crystal & symmetry & case & method & result & measured \\
\hline
Cu1 Na1 Se1 & No. 129 & - & r2SCAN & highest polar LO phonon frequency 204 cm⁻¹ & - \\
MgAs2O4 & P42/mbc & at 300 K & r2SCAN & median heat-carrier MFP 52 nm; median group velocity v$_{g}$ of the heat carriers 3.0 km s⁻¹; median relaxation time of heat-carrying phonons 17 ps & - \\
C40 TaGe$_{2}$ & - & - & r2SCAN & room-temperature resistivity 44 μΩ·cm & resistivity = 70.5 μΩ cm (298 K) \\
Hg(OH)F & P212121 & - & r2SCAN+SOC & intrinsic conductivity per unit relaxation time (σ/τ) at T = 900 K 0.00039 ×10¹⁸ per Ω m s & - \\